DFT results

- CaS2C2O6Br6 (space group R-3): SevenNet-0+D3(BJ) (machine-learned potential) incompressibility 19 GPa
- V4C2InSn (space group P-6m2), keeping the V4C2SnGe lattice: MACE-MPA-0 (machine-learned potential) incompressibility 216 GPa
- Na4SeO5 (space group I4): DFT-PBEsol incompressibility 40 GPa
- MgIn2SnN4 (space group I-42m), keeping the MgIn2GeN4 lattice: PET-OMat-S (machine-learned potential) incompressibility 169 GPa